Ga₃BP₄ [P-4m2] by r²SCAN -> volume 18 Å³ per atom